HSE06 defect energies in mass action run on crystal of InSe grown at anion share 0.8 and a temperature of 650 °C, with cadmium doping of 10^17.45 per cm³ finished: log10 of the free hole concentration p in cm⁻³ = 16.83, log10 of the solubility limit in cm⁻³ = 17.38, supersaturation of the dopant = 0.0215 eV